First-principles data

PBEsol + Landauer transport predicts that W at the Σ7(321)[-111] symmetric tilt GB in fcc Rh (Rh-site substitution, solute areal density 1.23 nm⁻²) (remark: the same calculation in r2SCAN missed its lab check on pure metals' clean boundaries; the solute hardly binds there; the solute's site lies off the boundary plane; may not be converged) has a solute-induced increase in specific grain boundary resistance of 0.051 fΩ m², a specific resistance (resistance × area) of 0.558 fΩ m², a 1 − T̄ (T̄ = mean electron transmission probability) of 56.2 % and a ballistic Landauer conductance per unit area of 1.007 ×10¹⁵ S/m².
r2SCAN + Landauer transport predicts that B at the Σ3 (110) twist grain boundary in bcc W (interstitial, 1.17 solute atoms per nm²) (remark: this method missed its lab check on pure metals' clean boundaries; the functionals differ widely on the added resistance; may not be converged) has a solute-induced increase in specific grain boundary resistance of -0.13 fΩ m², a specific resistance (resistance × area) of 1.38 fΩ m², a 1 − T̄ (T̄ = mean electron transmission probability) of 52.6 % and a ballistic Landauer conductance per unit area of 0.3811 ×10¹⁵ S/m².
LAK + Landauer transport predicts that H at the Σ = 9 (114)[1-10] symmetric tilt grain boundary in fcc Cu (at interstitial sites, 3.69 atoms nm⁻² of solute) (remark: the same calculation in r2SCAN missed its lab check on pure metals' clean boundaries; a lower structure may exist; may not be converged) has a solute-induced increase in specific grain boundary resistance of 0.11 fΩ m², a specific resistance (resistance × area) of 0.232 fΩ m², a 1 − T̄ (T̄ = mean electron transmission probability) of 20.8 % and a ballistic Landauer conductance per unit area of 0.8952 ×10¹⁵ S/m².
r2SCAN + Landauer transport predicts that Mg at the (10-13)[1-210] symmetric tilt grain boundary in hcp Ru (Ru-site substitution, solute areal density 1.5 nm⁻²) (remark: this method missed its lab check on pure metals' clean boundaries; may not be converged) has a solute-induced increase in specific grain boundary resistance of 0.115 fΩ m², a specific resistance (resistance × area) of 0.434 fΩ m², a 1 − T̄ (T̄ = mean electron transmission probability) of 43.3 % and a ballistic Landauer conductance per unit area of 0.9987 ×10¹⁵ S/m².
PBEsol + Landauer transport gives a symmetric Σ5 [001] tilt grain boundary on the (210) plane of CsCl-type RuAl containing Mn in place of Al (GB solute coverage = 2.51 atoms nm⁻²) (remark: the same calculation in r2SCAN missed its lab check on pure metals' clean boundaries; what a magnetic solute adds depends strongly on the functional; may not be converged) a solute-induced increase in specific grain boundary resistance of 0.19 fΩ m², a specific resistance (resistance × area) of 1.89 fΩ m², a 1 − T̄ (T̄ = mean electron transmission probability) of 71.7 % and a ballistic Landauer conductance per unit area of 0.3794 ×10¹⁵ S/m².
PBEsol + Landauer transport predicts that Sn substituting for Cu at the (211) twin boundary of θ-CuAl2 (GB solute coverage = 1.36 atoms nm⁻²) (remark: the same calculation in r2SCAN missed its lab check on pure metals' clean boundaries; may include another fault beside the boundary; a lower, rearranged form isn't counted; may not be converged) has a solute-induced increase in specific grain boundary resistance of 0.026 fΩ m², a specific resistance (resistance × area) of 0.893 fΩ m², a 1 − T̄ (T̄ = mean electron transmission probability) of 46.8 % and a ballistic Landauer conductance per unit area of 0.5244 ×10¹⁵ S/m².
PBEsol + Landauer transport predicts that Zn at the Σ11 (113)[1-10] symmetric tilt grain boundary in bcc Mo (substituting for Mo, 1.01 solute atoms per nm²) (remark: the same calculation in r2SCAN missed its lab check on pure metals' clean boundaries; may not be converged) has a solute-induced increase in specific grain boundary resistance of 0.033 fΩ m², a specific resistance (resistance × area) of 0.850 fΩ m², a 1 − T̄ (T̄ = mean electron transmission probability) of 51.7 % and a ballistic Landauer conductance per unit area of 0.6087 ×10¹⁵ S/m².
PBEsol + Landauer transport gives Mn on the Si site at the (011) twin boundary in MnP-type NiSi (GB solute coverage = 1.51 atoms nm⁻²) (remark: the same calculation in r2SCAN missed its lab check on pure metals' clean boundaries; the solute hardly binds there; the solute's site lies off the boundary plane; what a magnetic solute adds depends strongly on the functional; may not be converged) a solute-induced increase in specific grain boundary resistance of 0.39 fΩ m², a specific resistance (resistance × area) of 2.17 fΩ m², a 1 − T̄ (T̄ = mean electron transmission probability) of 55.2 % and a ballistic Landauer conductance per unit area of 0.2550 ×10¹⁵ S/m².
r2SCAN + Landauer transport gives a symmetric Σ7 (321)[-111] tilt grain boundary in NiAl (CsCl structure) decorated with Ru on Ni sites (GB solute coverage = 3.26 atoms nm⁻²) (remark: this method missed its lab check on pure metals' clean boundaries; may not be converged) a solute-induced increase in specific grain boundary resistance of 0.22 fΩ m², a specific resistance (resistance × area) of 0.959 fΩ m², a 1 − T̄ (T̄ = mean electron transmission probability) of 50.1 % and a ballistic Landauer conductance per unit area of 0.5220 ×10¹⁵ S/m².
PBEsol + SOC + Landauer transport gives Ta at the Σ5 (310)[001] symmetric tilt grain boundary in fcc Ir (substituting for Ir, 1.07 solute atoms per nm²) (remark: the same calculation in r2SCAN missed its lab check on pure metals' clean boundaries; may not be converged) a solute-induced increase in specific grain boundary resistance of 0.046 fΩ m², a specific resistance (resistance × area) of 0.872 fΩ m², a 1 − T̄ (T̄ = mean electron transmission probability) of 63.0 % and a ballistic Landauer conductance per unit area of 0.7224 ×10¹⁵ S/m².
PBEsol + Landauer transport gives Mg at the Σ5 (310)[001] symmetric tilt grain boundary in fcc Al (substituting for Al, 0.99 solute atoms per nm²) (remark: the same calculation in r2SCAN missed its lab check on pure metals' clean boundaries; may not be converged) a solute-induced increase in specific grain boundary resistance of 0.027 fΩ m², a specific resistance (resistance × area) of 0.344 fΩ m², a 1 − T̄ (T̄ = mean electron transmission probability) of 34.3 % and a ballistic Landauer conductance per unit area of 0.9958 ×10¹⁵ S/m².